First-principles data

crystal, space group, system, functional, remark, result
V7Mo2, C2/m, "(100) surface, 13.5 Å film", HSE06 hybrid DFT, doubtful: it includes the strain energy of another functional's geometry, specific surface energy 2.98 J/m^2
FePd9Ag2, "P4/mmm, no. 123", "neutral Ag antisite on the Pd site (Ag_Pd) (site 1 of 4), relative to the pure elements, supercell of 24 atoms", r2SCAN meta-GGA, doubtful: it includes the strain energy of another functional's geometry, defect formation enthalpy ΔH_f 0.47 eV